Hf2Ru6C [Fm-3m] / PBEsol+DMFT / theoretical VBM–CBM gap 0.00 eV
RuAgCu2, (11-20) film, about 8 Å thick, with Pt for the outermost Ag / DFT (LDA) / theoretical VBM–CBM gap 0.00 eV
Hf2 Zn1 [I4/mmm], (100)-oriented surface, 11.2 Å thin film / DFT (LDA) / average DOS within approximately ±0.2 eV of the Fermi level 1.118 states/eV per atom
Pt1 Sr1 Zn1 [P6̄m2], indium replacing zinc, 1 out of 8 / hybrid DFT (HSE06) / ΔE_sub 0.12 eV
Hf1 N5 Nb1 Zr3 [Imm2] / DFT (LDA) / average DOS within approximately ±0.2 eV of the Fermi level 0.363 states/eV per atom
Ba2 P1 Sb1 Sn1 [P2₁/m], (010)-oriented surface, 9.2 Å thin film / DFT (PBEsol) / ionization energy 3.58 eV
Br5 Fr2 Na3 [C2/m], (010)-oriented surface, 4.7 Å thin film / hybrid DFT (HSE06) / ionization energy 6.23 eV
La3 Nb1 O7 [Cmcm], iridium replacing niobium, 1 out of 4 / r2SCAN+D3(BJ) (remark: doubtful: it includes the strain energy of another functional's geometry) / ΔE_sub 8.04 eV
Ag5 Al1 [P4/mmm], neutral native aluminum interstitial, 24 atoms/cell / DFT (r2SCAN) / largest host-atom relaxation distance 0.893 Å
Ti3Si2 [P4/mbm], neutral Ti vacancy (6-fold site), 30-atom cell, Ti-rich / DFT (PBEsol) / E_form 3.75 eV
Fe2 Nb1 Ti3 [P4/mmm], (110)-oriented surface, 4.1 Å thin film / DFT (r2SCAN) / electron work function 4.07 eV
Br1 I1 Mg2 Se1 [C2/m] / DFT (LDA) / Voigt–Reuss–Hill shear modulus 17.34 GPa / Hill Young's modulus E_H 44.58 GPa / frequency of the highest optical mode at Γ in the computed cell 336.9 cm⁻¹ / Poisson's ratio (Hill) 0.285
Fe3SnGe, (10-11) film, about 8 Å thick (on the ordered crystal's own axes) / DFT (PBEsol) / net magnetization 1.07 μB/atom
Ca4 In1 Mg6 Zn3 [P1] / PET-MAD-S 1.6 (machine-learned potential) / bulk modulus B 33 GPa
Cu1 Mg6 Zn1 [I4/mmm], (100)-oriented surface, 8.8 Å thin film / hybrid DFT (HSE06) / electron work function 3.86 eV
Ba1 Fe2 Si2 [I4/mmm], (101)-oriented surface, 15.2 Å thin film / DFT (LDA) (remark: doubtful) / electron work function 3.49 eV
Cu3 Ge2 Sr1 [C2/m] / vdW-DF3-opt2 / average DOS within approximately ±0.4 eV of the Fermi level 0.406 states/eV per atom
Au1 Ir2 Te4 [Fd3̄m], phosphorus replacing tellurium, 1 out of 32 / DFT (r2SCAN) / a-axis lattice constant 11.21 Å / average bond length at the dopant site (4 nearest neighbors) 2.389 Å / atomic volume change ΔΩ/Ω_0 -0.976 %
O1 Zn1 Zr3 [Cmcm] / DFT (r2SCAN) / Θ_D (elastic) 444.1 K
Nb3 Ru1 [P4/mmm], molybdenum replacing niobium (next to 8 Nb), 1 out of 24 / DFT (PBEsol) / average DOS within approximately ±0.4 eV of the Fermi level 0.616 states/eV per atom
NbMo2 [I4/mmm] / optPBE-vdW / V/N 16.6 A^3/atom
Mo1 Rh2 Ti3 [P3̄m1], (101̄0)-oriented surface, 7.5 Å thin film / GAM / average DOS within approximately ±0.2 eV of the Fermi level 0.794 states/eV per atom
F5 K1 Rb4 [Immm], neutral vacancy on the fluorine sublattice (site 1 of 3), 30 atoms/cell / DD-RSH-CAM (remark: doubtful: a hybrid seldom loses a moment, so this one has probably kept a false state from its start) / theoretical maximum gap around the Fermi energy 8.719 eV / theoretical occupied-unoccupied gap 0.000 eV / total spin magnetic moment of the cell 0.000 Bohr magnetons / largest atomic spin magnetic moment 0.000 Bohr magnetons
Pd2 Sc1 Y1 [Fm3̄m], (110)-oriented surface, 4.8 Å thin film / vdW-DF3-opt1 / average DOS within approximately ±0.2 eV of the Fermi level 0.812 states/eV per atom
Ti2CoGa [P4/mmm], (110) surface, 7.8 Å film / v2-sregTM / average DOS within approximately ±0.2 eV of the Fermi level 0.987 states/eV per atom
La2 P1 Pd6, (0001)-cut slab, approximately 11 Å thick, indexed in the ordered unit cell, with Ni on the outermost Pd sites / WC (remark: doubtful) / electron work function 3.24 eV
Ga2 In3 Te5 [C2/m], (100)-oriented surface, 10.9 Å thin film / DFT (r2SCAN) / average nearest-neighbor distance ⟨d_NN⟩ 2.909 Å / distance between the top and bottom atomic planes of the slab 10.77 Å / shortest interatomic contact 2.733 Å
Al1 La2 Ni8 Rh1 [Cmmm] / DFT (r2SCAN) / a-axis lattice constant 4.994 Å / b-axis length 8.762 Å / unit-cell edge length c 8.029 Å
Ag4 Cu1 [C2/m], (100)-oriented surface, 9.4 Å thin film / DFT (PBEsol) / γ_surf 1.26 J/m²
Cu5 O13 Sc5 [P1], yttrium replacing scandium (site 3 of 5), dopant: Y, 10% / r2SCAN+D3(BJ)-ATM / total spin magnetic moment of the cell 4 Bohr magnetons / largest atomic spin magnetic moment 0.595 Bohr magnetons
Ga1 In1 Sb2 [P3m1] / MACE-MPA-0 (machine-learned potential) / elastic modulus C44 19.80 GPa / Poisson's ratio (Hill) 0.289 / polycrystalline P-wave velocity 3.689 km s⁻¹ / isotropic aggregate V_S 2.009 km s⁻¹ / Θ_D (elastic) 208.2 K
Co1 Hf1 In1 Ti1 [P4mm] / DFT (PBEsol) / bulk modulus B 126 GPa